DFT results

compound & space group & case & method & remark & result \\
\hline
monoclinic ZrO2 & P21/c & C–C complex (C_O–C_O), charge 0, at a 4-fold site of O and a 3-fold site of O, C1 symmetry, local vibrational mode: the only one, mainly a stretch of C-C & DFT-r2SCAN & - & share of the mode's kinetic energy (on the other of the defect's two C) 0.51; share of the mode's kinetic energy (on one of the defect's two C) 0.48 \\
α-quartz SiO2 & - & C–H complex (C_Si–H_i), charge +1, C1 symmetry, local vibrational mode: the 4th highest of 6, mostly of atoms other than the defect's H and C & DFT-r2SCAN & may lie within the host's longitudinal optical band & share of the mode's kinetic energy (on an O 1.29 Å from the defect's C) 0.30; share of the mode's kinetic energy (on an O 1.28 Å from the defect's C) 0.29; share of the mode's kinetic energy (on an O 1.27 Å from the defect's C) 0.28 \\
beta-Si3N4 & P63/m & C on Si's site, charge 0, Cs symmetry, local vibrational mode: the 3rd highest of 3, in a phonon gap & DFT-r2SCAN & may lie within the host's longitudinal optical band & share of the mode's kinetic energy (on the defect's C) 0.34; share of the mode's kinetic energy (on an N 1.54 Å from the defect's C, the highest in share of 3 such) 0.20; share of the mode's kinetic energy (on an N 1.54 Å from the defect's C, the 2nd highest in share of 3 such) 0.18; share of the mode's kinetic energy (on an N 1.54 Å from the defect's C, the 3rd highest in share of 3 such) 0.05; angle of the motion from the c axis (for the defect's C) 4 degrees \\
alpha-Al2O3 & R-3c & Y–H complex (Y_Al–H_i), charge -1, C3 symmetry, local vibrational mode: the highest of 2, an asymmetric Al-H-Y stretch & DFT-r2SCAN & - & share of the mode's kinetic energy (on the defect's H) 0.99; angle of the motion from the c axis (for the defect's H) 0 degrees \\